{"compound": "silicon dangling bond back-bonded to three N atoms with an Br atom added, near the interface of Si3N4 on the polar faces of GaN", "system": "a-Si3N4/GaN(000-1) N-face, interface 2, 1.0 Å into the a-Si3N4", "method": "r2SCAN", "remark": "one site in one model; the site was built around H, so may be tight; a lower structure may be missing; the defect moves or rebonds away from this site; not checked against measurements", "binding energy Eb referenced to an isolated Br atom, positive for a bound state, with the defect charge unchanged at +1 [eV]": 1.60, "binding energy Eb referenced to an isolated Br atom, positive for a bound state, with the defect charge unchanged at 0 [eV]": 2.71, "binding energy of Br in the p-type limit (EF at the GaN VBM, free-atom reference, positive if bound) [eV]": 1.60, "E_bind(Br) (isolated-atom reference, exothermic positive, EF at midgap of GaN) [eV]": 1.60, "E_bind(Br) (isolated-atom reference, exothermic positive, EF = E_CBM of GaN) [eV]": 2.70}